First-principles data

At the r²SCAN level, Y2Ir4ZnGa3 (P-4m2, no. 115) shows an interband imaginary permittivity ε″ at 0.5 eV of 35, an interband imaginary permittivity ε″ at 0.75 eV of 36, an interband imaginary permittivity ε″ at 1 eV of 32, an interband imaginary permittivity ε″ at 1.25 eV of 24, an interband imaginary permittivity ε″ at 1.5 eV of 26 and an interband imaginary permittivity ε″ at 2 eV of 24.
At the r²SCAN level, Ba2Zr2O5 (Imma, no. 74) shows an interband imaginary permittivity ε″ at 3 eV of 1.5 and an interband imaginary permittivity ε″ at 5 eV of 3.1.